DFT results

Crystal	Case	Functional	Remark	Initial-state chemical shift of the O 1s binding energy from its mean in the defect-free film [eV]	O 1s binding energy shift in the initial-state approximation, relative to the same atom without the defect [eV]
reduced-density amorphous InGaZnO4 (ρ = 5.24 g cm⁻³)	O atom (bonded to 2 In and 1 Zn; 3.64 Å from the defect) at an O vacancy (charge 0; the missing O was bonded to 1 In and 2 Zn; nearest metals Zn at 1.6 Å, In at 1.8 Å, Zn at 2.1 Å, Zn at 3.8 Å and In at 4.0 Å)	r²SCAN	not checked against measurements; a learned potential made the glass; with the core hole its sign may differ	-0.88	-0.04